DFT results

Crystal & Space group & System & Functional & Remark & Result & experiment \\
\hline
Ba$_{2}$NbO$_{6}$Ti & P4/mmm & Ti$_{i}$ (q = 0), 30-atom host supercell & r²SCAN & - & max. displacement of host atoms 0.464 angstrom & - \\
ordered Cd$_{0.5}$Zn$_{0.5}$O (0 1 0) & Pna2$_{1}$ & 10.3 Å thick layer & HSE06 & - & surface energy γ 0.90 J/m^2 & - \\
thortveitite (O$_{7}$Sc$_{2}$Si$_{2}$) & - & Zn$_{Si}$, 1/8 substitution & BEEF-vdW & - & calculated widest gap in the density of states around E$_{F}$ 4.006 eV; calculated energy of the lowest unoccupied state relative to the highest occupied state 0.163 eV & - \\
scheelite-type GeHfO$_{4}$ & - & Li$_{Ge}$, 1/8 substitution & DSH & - & calculated widest gap in the density of states around E$_{F}$ 3.525 eV; calculated energy of the lowest unoccupied state relative to the highest occupied state 0.000 eV; net spin magnetisation per cell 3 μB; largest atomic spin magnetic moment 0.592 μB & - \\
ordered MgHf$_{0.5}$Ti$_{0.5}$N$_{2}$ & P2/m & Zr$_{Hf}$, 1/4 substitution & DD-r²SCANH & - & calculated widest gap in the density of states around E$_{F}$ 1.538 eV; calculated energy of the lowest unoccupied state relative to the highest occupied state 1.538 eV & - \\
pyrite N$_{2}$Pt & - & Sc$_{Pt}$, 1/8 substitution & SCAN+rVV10 & doubtful: it includes the strain energy of another functional's geometry & substitutional energy -2.20 eV & - \\
In$_{5}$PdZr & P4/mmm & Zr$_{Pd}$ (q = 0), relative to the pure elements, supercell of 28 atoms & r²SCAN & - & formation enthalpy 1.56 eV & - \\
A-type O$_{3}$Tb$_{2}$ (0001) & - & 5.8 Å thick layer & PBEsol+SOC & - & work function 3.87 eV & O3Tb2 (Ia-3): work function 2.1 eV (apparent (Richardson) work function, thermionic emission) \\